crystal  space group  case  method  result
Ag2CdSnO4  C2/m  -  r2SCAN  K$_0$ 112 GPa
ordered Ta$_{1.5}$Nb$_{1.5}$Sn  R32  -  r2SCAN  average volume per atom 18.6 Å³ per atom
TiAuAl  F-43m  -  r2SCAN  K$_0$ 131 GPa
(130) LaBiO$_2$Se surface  Cmcm  -  r2SCAN  IP 4.80 eV
P$_4$Se$_5$  Pna2$_1$  -  HSE06+D3  net magnetization 0.00 μB/atom
(001) PbSc$_3$Te$_6$ surface  C2/m  -  PBEsol  electron work function 4.56 eV
Ca$_2$Mg(CO$_3$)$_3$  C2  -  r2SCAN  r2SCAN electronic dielectric constant 2.61
wulfenite (PbMoO4)  I41/a  temperature: 900, bands: hse06, carriers: electrons, doping: 19  AMSET without the carriers' screening of phonons (r2SCAN's bands fitted to HSE06's, with spin-orbit coupling)  n-type carrier mobility at 900 K computed with AMSET 1 cm2/V·s; electron mobility μ$_e$ at 900 K along the second-highest-mobility axis (AMSET) 2 cm2/V·s; relative contribution of polar optical phonons to electron scattering in the pure crystal at 900 K 100 %; inverse electron lifetime due to polar phonons in the impurity-free crystal at 900 K 973.1 per ps; AMSET carrier mobility at an n-type doping level of 10¹⁹ cm⁻³ and T = 900 K 1 cm2/V·s; n-type electrical conductivity from AMSET at a carrier density of 10¹⁹ cm⁻³ and T = 900 K 2 S/cm